α-stannous oxide (P4/nmm), hole carriers by r2SCAN with spin–orbit coupling (remark: The undoped crystal's own electrons and holes change the coefficient by 10 μV/K or more up to 10²⁰ per cm³ at 300 K, up to 10²⁰ at 600 K and up to 10²⁰ at 900 K, and the second set's often at heavier doping and lower temperature too. Those values, of which some even have their sign reversed, hang on the gap, and on giving electrons and holes the same relaxation time. r2SCAN usually makes a gap too narrow. HSE06 gives these bands a gap of 0.27 eV) -> Seebeck coefficient at 900 K (doping 1e+18 per cm³) -80 μV/K, Seebeck coefficient at 900 K (doping 1e+19 per cm³) -72 μV/K, Seebeck coefficient at 900 K (doping 1e+20 per cm³) 23 μV/K, Seebeck coefficient at 900 K (doping 1e+21 per cm³) 95 μV/K
Ge8Se7S (P-1) by r2SCAN+rVV10 and r2SCAN -> electron Frohlich coupling 0.425, electron polaron binding 11 meV, electron polaron mass 0.30 m_e, hole Frohlich coupling 0.708, hole polaron binding 19 meV, hole polaron mass 1.3 m_e
AlTiO3 (P1) by r2SCAN+U (remark: without LO-TO splitting) -> highest zone-center phonon 731 cm⁻¹
YSc3O6 (P21/m), electrons by r2SCAN with spin–orbit coupling -> Seebeck coefficient at 600 K (doping 1e+18 per cm³) -595 μV/K, Seebeck coefficient at 600 K (doping 1e+19 per cm³) -398 μV/K, Seebeck coefficient at 600 K (doping 1e+20 per cm³) -207 μV/K, Seebeck coefficient at 600 K (doping 1e+21 per cm³) -49 μV/K